Simulation summary

tetragonal IrNi2Cu (P4/mmm) by PBEsol+DMFT => largest paramagnetic-state d-shell local moment at long times 0.149 μB, largest instantaneous d-shell magnetic moment 1.039 μB, effective mass enhancement 1.400
monoclinic Ge6S2SeTe3 (C2/m) by r2SCAN => formation energy 0.0 eV atom⁻¹
hexagonal Hf2SnN (P63/mmc), constrained to the Hf2GeN lattice by LDA => calculated band-gap energy 0.0 eV
hexagonal V6Ge2P (P-62m) by HSE06 => calculated band-gap energy 0.0 eV
monoclinic ordered Cd0.75Zn0.25Te (Pm) by HSE06 => calculated band-gap energy 1.6 eV
cubic europium polonide (EuPo) (Fm-3m) by PBEsol+SOC => N(E) within ~0.4 eV of EF 2.290 states/eV per atom, maximum local spin moment 6.591 μB, maximum magnitude of the site-projected orbital moment 0.185 μB
trigonal NbWSe2Te2 (P3m1) by HSE06 (remark: doubtful: it includes the strain energy of another functional's geometry) => formation energy -0.5 eV atom⁻¹
NbW6 (R-3m) by PBEsol => elastic stiffness coefficient c33 484.6 GPa, elastic stiffness coefficient c44 158.1 GPa, Poisson's ratio (Hill) 0.291, longitudinal sound speed in the polycrystalline material 5.295 km/s, polycrystalline transverse sound velocity 2.876 km/s, ΘD (elastic) 380.0 K